DFT results

Q: What does DFT-HSE06 give for LiAgIn2Te4 (P222_1)?
A: The theoretical lowest direct bandgap is 1.57 eV.

Q: What does DFT-HSE06 give for PbTiGeO5 (Fmmm)?
A: The theoretical lowest direct bandgap is 4.17 eV.

Q: What does DFT-HSE06 give for YTeI (C2/m)?
A: The theoretical lowest direct bandgap is 1.75 eV.

Task: estimate the r2SCAN+U result for NaFeGe2O6 pyroxene.
Answer: theoretical lowest direct bandgap 3.07 eV

Task: estimate the r2SCAN+U+rVV10 result for KCo2O3 (P2_1).
Answer: theoretical lowest direct bandgap 1.29 eV

Task: estimate the r2SCAN+U result for zincblende CoO.
Answer: theoretical lowest direct bandgap 1.59 eV

Task: estimate the DFT-r2SCAN result for NaVSiO5 (C2/c).
Answer: theoretical lowest direct bandgap 2.38 eV

Task: estimate the r2SCAN+rVV10 result for BaCu2ThSe4 (P-3m1).
Answer: theoretical lowest direct bandgap 0.80 eV

Task: estimate the r2SCANh result for ZnHfO3 (R3c).
Answer: theoretical lowest direct bandgap 5.19 eV, density 8.44 g/cm³ and formation energy with respect to competing phases 69 meV per atom

Q: What does r2SCANh give for Li4PbO4 (P-43m)?
A: The theoretical lowest direct bandgap is 2.89 eV, the density is 5.22 g/cm³ and the formation energy with respect to competing phases is 41 meV per atom.
Experiment gives Li4PbO4 (orthorhombic, Cmcm) a density of 4.98 g/cm³.

Task: estimate the DFT-HSE06 result for Nd2Ta2O7Cl2 (C2/m) (remark: 4f levels left out).
Answer: theoretical lowest direct bandgap 4.72 eV

Q: What does r2SCAN+D4 give for Si2Te3I2 (P-1)?
A: The theoretical lowest direct bandgap is 1.58 eV.

Q: What does r2SCANh give for InHf2NbO8 (P2)?
A: The theoretical lowest direct bandgap is 4.79 eV and the formation energy with respect to competing phases is 28 meV per atom.

Q: What does DFT-HSE06 give for Sr3GeO5 (P4/ncc)?
A: The theoretical lowest direct bandgap is 4.59 eV, the density is 4.81 g/cm³ and the formation energy with respect to competing phases is 3 meV per atom.

Task: estimate the DFT-HSE06 result for HgPo (P3121).
Answer: theoretical lowest direct bandgap 0.63 eV

Q: What does DFT-HSE06 give for GdLuO3 (R-3)?
A: The theoretical lowest direct bandgap is 5.83 eV.